Simulation summary

r²SCAN predicts that the (11-20) surface of Hf4Sb2AsP in P-3m1 (7.6 Å film) has a mean NN distance of 2.632 Å, a vertical distance between the film's topmost and bottommost nuclei of 6.351 Å and a smallest interatomic separation of 2.473 Å. r²SCAN gives a (001) slab of TiGeO4 in P2_1/c (4.9 Å film) a mean NN distance of 1.807 Å, a vertical distance between the film's topmost and bottommost nuclei of 3.953 Å and a smallest interatomic separation of 1.791 Å. HSE06 gives a (010) slab of InGaAl3Sb5 in Cm (6.6 Å film) a mean NN distance of 2.676 Å, a vertical distance between the film's topmost and bottommost nuclei of 5.139 Å and a smallest interatomic separation of 2.640 Å. r²SCAN gives a (110) slab of MgRuNiAl in F-43m (12.6 Å film) a mean NN distance of 2.528 Å, a vertical distance between the film's topmost and bottommost nuclei of 11.15 Å and a smallest interatomic separation of 2.464 Å. r2SCAN+D3(BJ) predicts that a sheet of ScSbSe2Te in Cm (1 layer) has a mean NN distance of 2.753 Å, a distance between the outermost atomic planes of 6.816 Å, a cell length a of 3.995 Å and a cell parameter along the b axis of 6.998 Å. r²SCAN gives a (11-20) slab of CoAg2Al2 in R3m (5.6 Å film) a mean NN distance of 2.529 Å, a vertical distance between the film's topmost and bottommost nuclei of 4.294 Å and a smallest interatomic separation of 2.314 Å. r²SCAN predicts that the (11-20) surface of Zr4GeC2S in P-6m2 (5.0 Å film) has a mean NN distance of 2.318 Å, a vertical distance between the film's topmost and bottommost nuclei of 3.897 Å and a smallest interatomic separation of 2.169 Å. r²SCAN gives a (101) slab of Ti3Ru2Cu in P4/mmm (8.7 Å film) a mean NN distance of 2.530 Å, a vertical distance between the film's topmost and bottommost nuclei of 7.334 Å and a smallest interatomic separation of 2.442 Å. PBEsol predicts that a sheet of SnGe5S4Se8 has a mean NN distance of 2.481 Å, a distance between the outermost atomic planes of 3.157 Å, a cell length a of 7.122 Å, a cell parameter along the b axis of 9.385 Å, an average distance d_avg from Sn to the 6 nearest atoms of 2.596 Å and an average distance d_avg from Ge to the 6 nearest atoms of 2.517 Å. r²SCAN gives a (010) slab of LuB2C in Pbam (13.5 Å film) a mean NN distance of 1.793 Å, a vertical distance between the film's topmost and bottommost nuclei of 12.94 Å and a smallest interatomic separation of 1.488 Å. PBEsol predicts that the (11-20) surface of CaAuSb in P63mc (7.0 Å film) has a mean NN distance of 2.854 Å, a vertical distance between the film's topmost and bottommost nuclei of 5.163 Å and a smallest interatomic separation of 2.748 Å. r²SCAN predicts that a (010) slab of Y6N5F in C2/m (15.5 Å film) has a mean NN distance of 2.329 Å, a vertical distance between the film's topmost and bottommost nuclei of 14.33 Å and a smallest interatomic separation of 2.218 Å. r²SCAN gives a (100) slab of Ti2RhSi2 in P4/mbm (12.2 Å film) a mean NN distance of 2.460 Å, a vertical distance between the film's topmost and bottommost nuclei of 11.15 Å and a smallest interatomic separation of 2.331 Å. r²SCAN gives a (111) slab of tricopper silicide in Pm-3m (10.4 Å film) a mean NN distance of 2.509 Å, a vertical distance between the film's topmost and bottommost nuclei of 8.427 Å and a smallest interatomic separation of 2.475 Å. PBEsol predicts that a (010) slab of CrCo5 in Cm (6.2 Å film) (remark: doubtful) has a mean NN distance of 2.364 Å, a vertical distance between the film's topmost and bottommost nuclei of 4.828 Å and a smallest interatomic separation of 2.293 Å. r²SCAN gives a (110) slab of Ca4Al2N in I4_1/amd (8.5 Å film) a mean NN distance of 2.421 Å, a vertical distance between the film's topmost and bottommost nuclei of 7.564 Å and a smallest interatomic separation of 2.182 Å. HSE06 predicts that the (100) surface of NaIO3 in Pnma (6.4 Å film) has a mean NN distance of 1.911 Å, a vertical distance between the film's topmost and bottommost nuclei of 5.250 Å and a smallest interatomic separation of 1.793 Å. PBEsol gives a (100) slab of MgMnPd6 in I4mm (5.8 Å film) a mean NN distance of 2.685 Å, a vertical distance between the film's topmost and bottommost nuclei of 3.946 Å and a smallest interatomic separation of 2.639 Å. r²SCAN predicts that a (001) slab of In2Al in C2/c (6.7 Å film) has a mean NN distance of 2.868 Å, a vertical distance between the film's topmost and bottommost nuclei of 5.309 Å and a smallest interatomic separation of 2.777 Å. PBEsol gives a (100) slab of silver chloride in P4_2/mnm (14.1 Å film) a mean NN distance of 2.498 Å, a vertical distance between the film's topmost and bottommost nuclei of 10.75 Å and a smallest interatomic separation of 2.472 Å. PBEsol predicts that a (001) slab of Fe5Co6Si in Immm (17.7 Å film) has a mean NN distance of 2.383 Å, a vertical distance between the film's topmost and bottommost nuclei of 15.88 Å and a smallest interatomic separation of 2.304 Å. r²SCAN predicts that a (001) slab of SrOsO3 in C2/m (8.2 Å film) has a mean NN distance of 1.978 Å, a vertical distance between the film's topmost and bottommost nuclei of 6.746 Å and a smallest interatomic separation of 1.733 Å. PBEsol gives a (11-20) surface slab of Pd2AsTe (about 8 Å thick, with S for the outermost Te) a mean NN distance of 2.473 Å, a distance between the outermost atomic planes of 5.858 Å and a minimum distance d_min from a substitution site to any atom in the rest of the slab of 2.427 Å. r²SCAN predicts that the (110) surface of ThAu2In in Fm-3m (7.5 Å film) has a mean NN distance of 3.042 Å, a vertical distance between the film's topmost and bottommost nuclei of 5.133 Å and a smallest interatomic separation of 2.985 Å. r²SCAN predicts that the (001) surface of GeSiO4 in P-421m (5.6 Å film) has a mean NN distance of 1.684 Å, a vertical distance between the film's topmost and bottommost nuclei of 5.603 Å and a smallest interatomic separation of 1.662 Å. PBEsol predicts that a (010) slab of ordered Mg0.5Hg0.5S in Cm (5.7 Å film) has a mean NN distance of 2.400 Å, a vertical distance between the film's topmost and bottommost nuclei of 4.231 Å and a smallest interatomic separation of 2.317 Å. HSE06 predicts that a (100) slab of KLi2F3 in I4/mmm (3.8 Å film) has a mean NN distance of 1.952 Å, a vertical distance between the film's topmost and bottommost nuclei of 2.013 Å and a smallest interatomic separation of 1.793 Å. r²SCAN predicts that a (010) slab of Ru2PtAl3 in Cmmm (12.6 Å film) has a mean NN distance of 2.562 Å, a vertical distance between the film's topmost and bottommost nuclei of 10.60 Å and a smallest interatomic separation of 2.522 Å. HSE06 predicts that a (11-20) slab of BaV2F6 in P-31m (8.3 Å film) (remark: not the ground state) has a mean NN distance of 2.098 Å, a vertical distance between the film's topmost and bottommost nuclei of 7.268 Å and a smallest interatomic separation of 1.994 Å. r²SCAN predicts that a (001) slab of TaCo2B4 in Immm (12.4 Å film) has a mean NN distance of 1.931 Å, a vertical distance between the film's topmost and bottommost nuclei of 10.64 Å and a smallest interatomic separation of 1.783 Å. PBEsol gives a (100) film of Ta7Mo (about 9 Å thick ({110} on the underlying cubic axes), with W for the outermost Mo) a mean NN distance of 2.726 Å, a distance between the outermost atomic planes of 6.902 Å and a minimum distance d_min from a substitution site to any atom in the rest of the slab of 2.692 Å. PBEsol predicts that a (010) surface slab of Ru2Si (about 8 Å thick, with Co for the outermost Ru) has a mean NN distance of 2.342 Å, a distance between the outermost atomic planes of 5.843 Å and a minimum distance d_min from a substitution site to any atom in the rest of the slab of 2.273 Å.